compound; system; functional; remark; result
product complex of the vapor-phase ligand redistribution Mo(C2H5)Cl3 + Zn(C2H5)2 → Mo(C2H5)2Cl2 + Zn(C2H5)Cl; S = 1; ωB97X-D3(BJ); -; "Zn–Cl separation for the bond created by the reaction 2.28 angstrom; zinc-chlorine bond order from Mayer analysis for the bond that the reaction forms 0.58"
zinc-blende gallium(III) phosphide; Pt_{Ga}, charge -2, spin 1/2, about Cs symmetry, nucleus: P with 4 Ga at 2.36 to 2.38 Å, 6.03 Å from the atom with the most spin; DFT-HSE06; the isotropic part lacks core polarization; "weakest principal phosphorus-31 hyperfine coupling 35.7 MHz; ³¹P principal hyperfine coupling constant (intermediate in magnitude) 36.4 MHz; largest-magnitude eigenvalue of A(³¹P) 50.3 MHz"